DFT results

1. gaseous Sc(OH)(OiPr)2, name: hydroxodiisopropoxoscandium: PBE0-D3(BJ)//ωB97X-D3(BJ) (remark: not checked against measurements) ionization energy without geometry relaxation 8.90 eV, ionization energy (adiabatic) 8.54 eV, adiabatic electron affinity 0.35 eV, anion vertical electron detachment energy (VEDE) 0.64 eV
2. gaseous Zn(OSiMe3)2, name: bis(trimethylsiloxo)zinc: r2SCAN-D4//ωB97X-D3(BJ) (remark: not checked against measurements; this method's vertical and adiabatic electronic energies are in an impossible order, so at least one is poor) ionization energy without geometry relaxation 8.62 eV, ionization energy (adiabatic) 8.66 eV
3. gaseous AsMe2(SiMe3), name: dimethyl(trimethylsilyl)arsine: ωB97M-V//ωB97X-D3(BJ) (remark: not checked against measurements) ionization energy without geometry relaxation 8.00 eV, ionization energy (adiabatic) 7.30 eV
4. gaseous Hf(vinyl)(NMe2)3, name: tris(dimethylamido)(vinyl)hafnium: r2SCAN-D4//ωB97X-D3(BJ) (remark: not checked against measurements) ionization energy without geometry relaxation 7.10 eV, ionization energy (adiabatic) 6.78 eV